* Ti₈Ge₁₆O₄₇Te(110) surface in P1: r²SCAN surface energy per unit area 0.63 J/m^2
* Ir₃Si in I4/mcm: r²SCAN volume per atom 13.7 Å³/atom